First-principles data

Task: estimate the r2SCAN+rVV10 result for Bi<sub>2</sub>SbTe<sub>3</sub>Y<sub>6</sub> [C2/m].
Answer: avg. Bader vol. (Y) 17.3 Å3, avg. Bader vol. (Bi) 43.3 Å3, avg. Bader vol. (Sb) 42.1 Å3 and avg. Bader vol. (Te) 41.9 Å3

Task: estimate the DFT-r2SCAN result for O<sub>6</sub>Pd<sub>3</sub>Rh [Cmmm].
Answer: number of electrons in occupied 4d states per Pd atom 8.2, occupied Pd 4d band center relative to the Fermi level -3.62 eV, number of electrons in occupied 4d states per Rh atom 7.3, occupied Rh 4d band center relative to the Fermi level -2.24 eV, number of electrons in occupied 2p states per O atom 4.8 and occupied O 2p band center relative to the Fermi level -4.80 eV